{"formula": "Pd", "sg": "Fm-3m", "case": "(111) nanotwin three interplanar spacings thick, both boundaries taken together", "xc": "LDA on r²SCAN geometries", "remark": "not checked against measurements", "fault energy per unit area [mJ/m²]": 174}
{"formula": "CdTe", "sg": "F-43m", "case": "intrinsic stacking fault on (111), with 10×10²⁰ free electrons per cm³", "xc": "PBEsol on r²SCAN geometries", "remark": "not checked against measurements", "fault energy per unit area [mJ/m²]": 22.8}
{"formula": "Au1 Cu3", "sg": "Pm-3m", "case": "complex stacking fault (combined antiphase boundary and intrinsic stacking fault) on (111), R = 1/6[11-2]", "xc": "LDA on r²SCAN geometries", "remark": "the same calculation in r2SCAN missed its lab check", "fault energy per unit area [mJ/m²]": 165}
{"formula": "Re", "sg": "P63/mmc", "case": "(0001) ESF", "xc": "RPBE on r²SCAN geometries", "remark": "not checked against measurements", "fault energy per unit area [mJ/m²]": 337}